According to r²SCAN+rVV10 with HSE06 band edges, the Pt(100)/FeSi(100) interface (remark: this method failed a lab check: a barrier's change between two metals on one substrate) has an electron barrier height of 0.792 eV and a hole barrier height of 0.664 eV. According to r²SCAN+rVV10 with HSE06 band edges, the W₅Si₃(100)/CdP₂(010) interface (remark: this method failed a lab check: a barrier's change between two metals on one substrate) has an electron barrier height of 1.03 eV and a hole barrier height of 1.09 eV. At the r²SCAN+rVV10 with HSE06 band edges level, the YPt₃(100)/BaSnO₃(100) interface (remark: this method failed a lab check: a barrier's change between two metals on one substrate) shows an electron barrier height of -0.491 eV and a hole barrier height of 3.08 eV. According to r²SCAN+rVV10 with HSE06 band edges, Pm-3m Sc3InN(100) on Pca21 PtGeSe(010) (remark: this method failed a lab check: a barrier's change between two metals on one substrate) has an electron barrier height of 0.499 eV and a hole barrier height of 0.399 eV. According to r²SCAN+rVV10 with HSE06 band edges, the HfSi₂(010)/Cu₂ZnGeSe₄(001) interface (remark: this method failed a lab check: a barrier's change between two metals on one substrate) has an electron barrier height of 0.314 eV and a hole barrier height of 0.481 eV. At the r²SCAN with HSE06 band edges level, Na deposited on ZnS(001) (remark: this method failed a lab check: a barrier's change between two contacts on one III–V crystal; this method failed a lab check: a barrier's change between two nitrides or other such compounds on Si or Ge) shows an electron barrier height of 0.545 eV and a hole barrier height of 2.81 eV. According to r²SCAN+rVV10 with HSE06 band edges, TiN(001)/ZnO(10−10) (wurtzite structure) has an electron barrier height of -0.588 eV. At the r²SCAN+rVV10 with HSE06 band edges level, the FePt(001)/CaHI(001) interface (remark: this method failed a lab check: a barrier's change between two metals on one substrate) shows an electron barrier height of 1.30 eV and a hole barrier height of 2.61 eV. According to r²SCAN+rVV10 with HSE06 band edges, the MoP(0001)/CaF₂(111) interface (remark: this method failed a lab check: a barrier's change between two metals on one substrate) has an electron barrier height of 2.60 eV and a hole barrier height of 6.89 eV. At the r²SCAN+rVV10 with HSE06 band edges level, Pm-3m ScAl3(111) on P-3m1 HfSe2(0001) (remark: this method failed a lab check: a barrier's change between two metals on one substrate) shows an electron barrier height of 0.177 eV and a hole barrier height of 0.822 eV. At the r²SCAN+rVV10 with HSE06 band edges level, Fm-3m Pt(100) on Pnnm FeP2(101) (remark: this method failed a lab check: a barrier's change between two metals on one substrate) shows an electron barrier height of 0.941 eV and a hole barrier height of 0.674 eV. At the r²SCAN+rVV10 with HSE06 band edges level, Rh(111)/SiO₂(0001) (quartz structure) shows an electron barrier height of 2.84 eV. According to r²SCAN+rVV10 with HSE06 band edges, the Ti₃Se₄(10-10)/ScAlN₂(110) [wurtzite (10-10)] interface (remark: this method failed a lab check: a barrier's change between two metals on one substrate) has an electron barrier height of 1.38 eV and a hole barrier height of 2.83 eV. According to r²SCAN with hybrid band edges, the a-B₂Hf₂O₇–4H-SiC interface (remark: a learned potential made the glass; this method failed a lab check: barrier for electrons) has a conduction-band offset ΔEc (barrier for electrons) of 1.74 eV. According to r²SCAN with HSE06 band edges, Cr₃Si deposited on Ga₂AsP(110) (remark: this method failed a lab check: a barrier's change between two contacts on one III–V crystal; this method failed a lab check: a barrier's change between two nitrides or other such compounds on Si or Ge) has an electron barrier height of 0.976 eV and a hole barrier height of 0.832 eV. At the r²SCAN+rVV10 with HSE06 band edges level, Fm-3m Pb(111) on I41/amd Mg2NF(001) (remark: this method failed a lab check: a barrier's change between two metals on one substrate) shows an electron barrier height of 1.35 eV and a hole barrier height of 2.33 eV. At the r²SCAN+rVV10 with HSE06 band edges level, I-43d Cu15Si4(110) on C2/c CaAl4O7(11-1) (remark: this method failed a lab check: a barrier's change between two metals on one substrate) shows an electron barrier height of 2.87 eV and a hole barrier height of 3.01 eV. According to r²SCAN+rVV10 with HSE06 band edges, the V₃B₄(001)/GaAs(110) interface (remark: this method failed a lab check: a barrier's change between two metals on one substrate) has an electron barrier height of 0.671 eV and a hole barrier height of 0.635 eV. According to r²SCAN+rVV10 with HSE06 band edges, the YSe(100)/Bi₂S₃(100) interface (remark: this method failed a lab check: a barrier's change between two metals on one substrate) has an electron barrier height of -0.381 eV and a hole barrier height of 2.01 eV. According to r²SCAN+rVV10 with HSE06 band edges, the Pt(100)/SrNb₂O₆(101) interface (remark: this method failed a lab check: a barrier's change between two metals on one substrate) has an electron barrier height of 1.21 eV and a hole barrier height of 3.30 eV. At the r²SCAN+rVV10 with HSE06 band edges level, P-6m2 WN(10-12) on Fd-3m Ge(100) (remark: this method failed a lab check: a barrier's change between two metals on one substrate) shows an electron barrier height of 0.511 eV and a hole barrier height of 0.160 eV. According to r²SCAN+rVV10 with HSE06 band edges, the CoAl(110)/Mg₂GeO₄(110) interface (remark: this method failed a lab check: a barrier's change between two metals on one substrate) has an electron barrier height of 1.43 eV and a hole barrier height of 3.82 eV. At the r²SCAN+rVV10 with HSE06 band edges level, the In(101)/LaScO₃(001) interface (remark: this method failed a lab check: a barrier's change between two metals on one substrate) shows an electron barrier height of 2.22 eV and a hole barrier height of 3.62 eV. At the r²SCAN+rVV10 with HSE06 band edges level, Pm-3m ScAl3(110) on F-43m ZnSe(110) (remark: this method failed a lab check: a barrier's change between two metals on one substrate) shows an electron barrier height of 0.860 eV and a hole barrier height of 1.48 eV. At the r²SCAN+rVV10 with HSE06 band edges level, the HfN(100)/InNbO₄(010) interface (remark: this method failed a lab check: a barrier's change between two metals on one substrate) shows an electron barrier height of 0.610 eV and a hole barrier height of 4.26 eV. At the r²SCAN+rVV10 with HSE06 band edges level, Tl(0001)/Al₂O₃(0001) (corundum structure) shows an electron barrier height of 4.89 eV. According to r²SCAN+rVV10 with HSE06 band edges, Cmcm YSi(111) on Fd-3m Si(110) (remark: this method failed a lab check: a barrier's change between two metals on one substrate) has an electron barrier height of 0.758 eV and a hole barrier height of 0.358 eV. At the r²SCAN+rVV10 with HSE06 band edges level, the hexagonal C(0001)/Zr₃N₄(100) interface (remark: this method failed a lab check: a barrier's change between two metals on one substrate) shows an electron barrier height of 1.35 eV and a hole barrier height of 0.601 eV. At the r²SCAN+rVV10 with HSE06 band edges level, the Mo₂C(010)/ZnV₂O₆(001) interface (remark: this method failed a lab check: a barrier's change between two metals on one substrate) shows an electron barrier height of 0.807 eV and a hole barrier height of 2.78 eV. According to r²SCAN+rVV10 with HSE06 band edges, Fm-3m Co(111) on Fm-3m CaTe(100) (remark: this method failed a lab check: a barrier's change between two metals on one substrate) has an electron barrier height of 0.566 eV and a hole barrier height of 1.46 eV. According to r²SCAN+rVV10 with HSE06 band edges, the LaS(100)/InGaP₂(100) [zincblende (110)] interface (remark: this method failed a lab check: a barrier's change between two metals on one substrate) has an electron barrier height of 0.812 eV and a hole barrier height of 0.968 eV. At the r²SCAN+rVV10 with HSE06 band edges level, the tetragonal MoO₂(100)/Li₂O(111) interface, coincidence cell 2 (remark: this method failed a lab check: a barrier's change between two metals on one substrate) shows an electron barrier height of 5.75 eV and a hole barrier height of 0.915 eV.